DFT results

formula	space group	system	method	remark	result
tetragonal (P42/nmc) Hf0.75Zr0.25O2 with Ba on 6.25% of the cation sites and compensating vacancies on 3.12% of the O sites	-	stress-free, one quasi-random Hf23Zr7Ba2O62 cell	DFT-LDA	the same calculation in r2SCAN+rVV10 missed its lab check; the tetragonal cell is distorted, and is tetragonal only on average	energy referenced to the polar Pca21 structure -5.6 meV per formula unit
gas-phase ligand exchange Rh(EtCp)(CO)2 + AlH3 → RhH(CO)2 + AlH2(EtCp)	-	-	ωB97X-D3(BJ)	-	entropy of reaction at 298 K and 1 bar 48.5 J/(mol K); ΣZPE(products) − ΣZPE(reactants) 2.4 kJ mol⁻¹
the aqueous equilibrium [Zr(C5H7O2)(OH)3(H2O)] + C5H8O2 ⇌ [Zr(C5H7O2)2(OH)2] + 2 H2O	-	ligand, in any protonation state: acetylacetonate	PBE0-D3(BJ)/SMD//B3LYP-D4 with 12 explicit outer waters	not checked against measurements, and ωB97M-V/SMD's mean absolute error on binding constants is 2.5 log units	common logarithm of the reaction equilibrium constant at 25 °C 5.4
beta-silicon nitride	-	complex of Hf at the Si position and Hf at the Si position, charge -1, spin 1/2, about C1 symmetry, nucleus: Si with 4 N at 1.68 to 1.74 Å, 3.24 Å from the atom with the most spin	r2SCAN on HSE06 geometries	-	Voronoi spin population of the atom 0.001 electrons
HfZrO4	Pc	Sc on Hf's site next to Ti on Hf's site, polar orthorhombic phase, Hf and Zr in alternate (001) planes, charge 0, spin 1/2, about C1 symmetry, nucleus: Zr with 7 O at 2.03 to 2.26 Å, 3.16 Å from the atom with the most spin	HSE06 hybrid DFT	hardly checked against measurements for such a metal; a lower, rearranged state exists; the isotropic part is numerically unsure by about 3 MHz; the isotropic part lacks core polarization	⁹¹Zr Fermi contact term A_iso 1.85 MHz
4H-silicon carbide	-	Pt at the Si position, 4H polytype, charge -1, spin 3/2, on the hexagonal site of Si, about C3v symmetry, nucleus: Pt with 4 C at 2.07 to 2.09 Å, part of the defect and with the most spin	r2SCAN on HSE06 geometries	-	Voronoi spin population of the atom 1.011 electrons
monoclinic zirconium dioxide	-	S at the O position, charge +1, spin 1/2, on the O site with 3 Zr at a mean 2.09 Å, about C1 symmetry, nucleus: Zr with 6 O at 2.06 to 2.27 Å and 1 S at 2.45 Å, 2.45 Å from the atom with the most spin	PBEsol on HSE06 geometries	this charge is never the stable one; the sign means little, as η is near 1	e²qQ/h (⁹¹Zr) 34.7 MHz
HfO₂ (amorphous, surface OH: 6.7 nm⁻²)	-	band of the O-H stretch of OH bonded to two Hf (one mode per cell) at the reacting site before the step O-H* + HfCl4 → O-HfCl3* + HCl, lateral cell size 1.2 nm²	rev-vdW-DF2	such values missed their lab check in r2SCAN+rVV10; one small patch, and a learned potential made the glass	harmonic vibrational wavenumber ν̃ 3687 1/cm
triniobium aluminide	#223	freestanding nanowire (growth direction [111], diameter 0.77 nm), wire stoichiometry Al₆Nb₁₈, 24 atoms in the 1D unit cell	PBEsol on rescaled r2SCAN geometries	functionals differ widely on its moments	largest local magnetic moment on any atom 0.00 μB
aqueous-phase oxidation of Si(OH)₂F-GeH₃ (a model cluster for SiGe) with H₂O₂ at the Si-Ge bond	-	1 M etchant, +3 explicit H2O, multi-step oxidation	ωB97M-V/SMD//B3LYP-D4	this method missed its lab check; in ωB97M-V/SMD it lies below a neighboring minimum, so is no barrier from that side	Gibbs free energy of the first transition state (Si-O bond formation and H transfer) relative to the separated reactants at 25 °C 46.4 kJ mol⁻¹
ZnSe (F-43m) with 6.25% of the Se atoms replaced by As (1.4×10²¹ cm⁻³)	-	periodic neutral impurities, r2SCAN lattice of the undoped host, spin-orbit coupling neglected	HSE06 on r2SCAN geometries	not checked against measurements	rms hole–impurity matrix element times supercell volume at momentum transfer 0.78 Å⁻¹, 0.21 eV from the band edge 150 eV Å³
the gas-phase protolysis Pt(CH3)2(CO)2 + HI → Pt(CH3)I(CO)2 + CH4	-	-	ωB97X-D3(BJ)	-	length of the newly formed Pt–I bond in the first product 2.59 Å; Mayer bond order of the new Pt-I bond in the first product 0.80; Pt Hirshfeld charge (first product) 0.26 e; H-C bond length in the second product (bond formed by the reaction) 1.10 Å; H-C Mayer BO (bond formed, product 2) 1.00
HF(ad) → F(ad) + H(ad) on the Si-terminated tetragonal WSi₂(112) slab pre-dosed with 16.9 F per nm²	-	simulation cell of 1.24 nm² in the surface plane	harmonic transition-state theory on rev-vdW-DF2	this method missed its lab check on clean surfaces' barriers; the surface itself rearranges; the layer has a lower arrangement that the search missed; may include a further rebuilding of the surface	log10 k_fwd (s⁻¹) at 200 °C 3.0; log10 k_fwd (s⁻¹) at 300 °C 4.3; log10 k_fwd (s⁻¹) at 400 °C 5.3
amorphous In-Ga-Zn-O (In:Ga:Zn = 3:1:2)	-	Ga atom (neighbours O at 1.85, 1.94, 1.97, 1.99 and 2.04 Å; nearest metal Ga at 2.84 Å; 4.25 Å from the defect) at an O vacancy with one H 3.6 Å away (charge 0; as H on metal; the missing O was bonded to 3 In and 1 Ga; the metals nearest to the vacant site are Zn at 1.7 Å, Ga at 1.8 Å, In at 2.5 Å, Zn at 2.9 Å and Zn at 3.5 Å)	r2SCAN meta-GGA	a learned potential made the glass; this form is never the stable one in HSE06	s contribution to the local spin moment in the PAW sphere 0.003 electrons; p component of the local spin magnetization in the PAW sphere 0.002 electrons; d component of the site-projected spin magnetisation (PAW sphere) 0.000 electrons
clean AlAs(110)	-	reaction Zn(C2H5)2(g) → ZnC2H5* + C2H5* (dissociative adsorption; ZnC2H5 goes to the As atom and C2H5 to the Al atom) at two bonded surface atoms (bare Al and bare As), 1.36 nm² cell	HSE06-D3(BJ)//r2SCAN+rVV10	not checked against measurements	E(pre-reaction complex) − E(surface) − E(gas-phase reactant) -1.55 eV; final-state energy referenced to the separated reactants -1.99 eV
reduced-density amorphous InGaZnO₄ (ρ = 5.53 g cm⁻³)	-	H atom (neighbours Ga at 1.60 Å (which has 3 O), Zn at 1.87 Å (4 O), In at 2.44 Å (4 O); nearest O at 2.63 and 2.65 Å) at an O vacancy holding one H (charge 0; as H on metal; the missing O was bonded to 1 In, 1 Ga and 1 Zn; nearest metals Ga at 1.7 Å, Zn at 2.2 Å, In at 2.3 Å, Ga at 2.8 Å and Ga at 3.3 Å)	r2SCAN meta-GGA	not checked against measurements; a learned potential made the glass; it may ionize in a larger cell; this form is never the stable one in HSE06	¹H isotropic hyperfine coupling constant 22.1 MHz; principal value of A(¹H) with the smallest magnitude 16.1 MHz; intermediate-magnitude principal value of the ¹H hyperfine tensor 16.3 MHz; ¹H HFCC (largest-magnitude principal component) 33.9 MHz